Computed values

| Crystal | Space group | Case | Method | Remark | Defect formation enthalpy ΔH_f [eV] |
|---|---|---|---|---|---|
| intermetallic MgAg2Cu | I-4m2, #119 | neutral interstitial hydrogen (H_i), relative to the pure elements, supercell of 36 atoms | PET-MAD-S 1.6 (machine-learned potential) | - | 0.36 |
| intermetallic Au3Cu5Sn8 | P-3m1, #164 | neutral interstitial hydrogen (H_i), relative to the pure elements, supercell of 48 atoms | r2SCAN | - | 0.94 |
| Lu2AlNbO7 | Cm | neutral O vacancy (site 4 of 5), 33-atom cell, from the pure elements | HSE06 | - | 6.05 |
| ordered Ge0.75Si0.25 | P3, #143 | neutral vacant silicon site (Va_Si) (site 2 of 3), supercell of 72 atoms, under germanium-rich conditions | PBEsol | doubtful | 2.01 |
| ordered Sb2S1.5Se1.5 | P2_1/m, #11 | neutral vacant antimony site (Va_Sb) (next to 5 S and 1 Se), relative to the pure elements, supercell of 40 atoms | rev-vdW-DF2 | - | 2.93 |
| cadmium zinc sulfide CdZn2S3 | Cm, #8 | neutral vacant zinc site (Va_Zn) (site 4 of 4), relative to the pure elements, supercell of 36 atoms | PBEsol | - | 3.96 |
| niobium tungsten molybdenum carbide NbW3MoC5 | P3m1, #156 | neutral vacant molybdenum site (Va_Mo), relative to the pure elements, supercell of 40 atoms | PET-MAD-S 1.6 (machine-learned potential) | - | 5.72 |
| TiNb2Cu | P4mm | neutral H interstitial, 32-atom cell, from the pure elements | HSE06 | doubtful: it includes the strain energy of another functional's geometry | -0.55 |
| VW2GeSi5 | I4mm | neutral Si-on-Ge antisite, 36-atom cell, from the pure elements | r2SCAN | - | -0.56 |
| Na2MnSiSe4 | P-4 | neutral Na vacancy (site 1 of 3), 32-atom cell, from the pure elements | PBEsol | - | 1.99 |
| MgIn2 | I4/mmm | neutral Mg vacancy, 27-atom cell, Mg-rich | LDA | doubtful: it includes the strain energy of another functional's geometry | 0.56 |
| palladium tantalum telluride PdTa2Te6 | C2/m, #12 | neutral palladium-on-tellurium antisite (Pd_Te) (site 3 of 3), relative to the pure elements, supercell of 27 atoms | rVV10 | - | 0.97 |